First-principles data

Task: estimate the r2SCAN+rVV10 result for a slab model of the orthorhombic Pca21 HfO₂ (011) surface (free-standing, 8 cation layers) (polar axis along c, 2 H₂O adsorbed on each surface and 1 H⁺ transferred from the positive to the negative surface per 37 Å² cell) (remark: not checked against measurements; the bare film is only metastable; sensitive to the arrangement of H).
Answer: ionization energy shift with respect to the bare film (referenced to the bulk band edge, average of both faces) 0.41 eV